DFT-r2SCAN gives Sr10Fe10O29 (Pmmm) a V/N of 11.6 A^3/atom.
the study of doping limits (r2SCAN+rVV10, against HSE06's band edges) predicts that orthorhombic ScSbS$_{3}$ (No. 62) has a p-type dopability limit above the valence band edge of 0.55 eV and an n-type doping limit (E$_{CBM}$ − E$_{F}$) of 0.368 eV.
DFT-HSE06 predicts that orthorhombic CaNiGe (No. 62) has a calculated energy gap of 0.00 eV.
DFT-r2SCAN predicts that cubic silicon diarsenide has a calculated density of 5.32 g/cm^3, an energy relative to competing phases of 146 meV atom⁻¹, a cohesive energy E$_{c}$ of 3.44 eV/atom and a DOS at E$_{F}$ of 0.15 per eV per atom. Experimentally, SiAs2 (Pbam) has a density of 4.3 g/cm³.
r2SCAN+D4 predicts that the (011) surface of GeTe (Pnma) has a specific surface energy of 0.30 J/m2.
DFT-r2SCAN predicts that rhombohedral CaSn(BO$_{3}$)$_{2}$ (No. 148) has a barrier height E$_{hop}$ for site-to-site electron hopping of 0.42 eV.
DFT-r2SCAN gives the (100) surface of tetragonal Cu$_{2}$MoO$_{4}$ (No. 141) a specific surface energy of 0.29 J/m2.
DFT-r2SCAN gives trigonal Ba$_{3}$NiTa$_{2}$O$_{9}$ (barium nickel tantalate) (No. 164) an elongation of the equilibrium crystal habit of 1, a Wulff shape flatness of 1.178, a dominant facet family's share of the equilibrium crystal shape (ECS) area of 44 %, an area-averaged γ of the equilibrium crystal shape (ECS) of 1.12 J/m2, an E$_{form}$ (5 nm NP) of -2.934 eV/atom and a sphericity of the Wulff shape of 0.95.
the study of a defect in HSE06 (with r2SCAN's lattice and size correction) gives tellurium at the titanium position (Te$_{Ti}$) in triclinic ordered CaZr$_{0.25}$Ti$_{0.75}$GeO$_{5}$ (No. 2) a HSE06 donor ionization energy of 1.55 eV and a deepest defect level from the nearest band edge (HSE06) of 1.55 eV.
DFT-r2SCAN gives monoclinic MnNbSe$_{5}$ (No. 11) a K$_{0}$ of 23 GPa.
DFT-r2SCAN gives orthorhombic Co$_{5}$Si (No. 59) a calculated density of 8.25 g/cm^3, an energy relative to competing phases of 72 meV atom⁻¹, a cohesive energy E$_{c}$ of 4.80 eV/atom and a DOS at E$_{F}$ of 0.67 per eV per atom.
DFT-r2SCAN gives the (130) surface of CsYCdTe3 (Cmcm) a specific surface energy of 0.28 J/m2.